Simulation summary

| crystal | space group | case | method | remark | result |
|---|---|---|---|---|---|
| 4H-SiC | P63mc | F on C's site next to a vacancy of C, on the hexagonal site of C and the quasi-cubic site of C, net spin 1 μB at charge +2 and 0 μB at charge +1, in a metastable form at charge +2 | HSE06 | it has rearranged away from the named sites; such values missed their lab check | relaxation energy (charge +2, from the geometry of charge +1) 0.62 eV; Huang Rhys factor (charge +2, from the geometry of charge +1) 17; effective phonon energy (charge +2, along the +2/+1 configuration coordinate) 33 meV; relaxation energy (charge +1, from the geometry of charge +2) 0.59 eV; Huang Rhys factor (charge +1, from the geometry of charge +2) 15; effective phonon energy (charge +1, along the +2/+1 configuration coordinate) 36 meV |
| ordered Hf$_{0.5}$Zr$_{0.5}$O$_{2}$ | Pc, No. 7 | Rh$_{\mathrm{Hf}}$ defect, total magnetic moment 0 μB for q = -3 and 1 μB for q = -4, metastable configuration at q = -3 | DD-r²SCAN | it has rearranged away from the named sites; a lower electronic state was found; one charge is never the lowest (negative U); such values missed their lab check | relaxation energy (charge -3, from the geometry of charge -4) 1.55 eV; Huang Rhys factor (charge -3, from the geometry of charge -4) 45; effective phonon energy (charge -3, along the -3/-4 configuration coordinate) 30 meV; relaxation energy (charge -4, from the geometry of charge -3) 1.51 eV; Huang Rhys factor (charge -4, from the geometry of charge -3) 58; effective phonon energy (charge -4, along the -3/-4 configuration coordinate) 22 meV |
| 2H-aluminum nitride | - | Ga$_{\mathrm{Al}}$–V$_{\mathrm{Al}}$ complex, total magnetic moment 1 μB for q = -2 and 0 μB for q = -3, metastable configuration at q = -2 | DD-r²SCAN | such values missed their lab check | relaxation energy (charge -2, from the geometry of charge -3) 0.80 eV; Huang Rhys factor (charge -2, from the geometry of charge -3) 15; effective phonon energy (charge -2, along the -2/-3 configuration coordinate) 44 meV; relaxation energy (charge -3, from the geometry of charge -2) 0.86 eV; Huang Rhys factor (charge -3, from the geometry of charge -2) 16; effective phonon energy (charge -3, along the -2/-3 configuration coordinate) 46 meV |
| zinc-blende gallium(III) arsenide | - | Cl$_{\mathrm{As}}$ defect, overall spin moment 0 μB when the defect charge is +2, 1 μB when it is +1 | r2SCAN | one charge is never the lowest (negative U); one charge would lose its carrier to a band; such values missed their lab check | relaxation energy (charge +2, from the geometry of charge +1) 0.45 eV; Huang Rhys factor (charge +2, from the geometry of charge +1) 30; effective phonon energy (charge +2, along the +2/+1 configuration coordinate) 15 meV; effective phonon energy (charge +1, along the +2/+1 configuration coordinate) 11 meV; emission width at 0 K (hole capture at charge +1) 0.21 eV |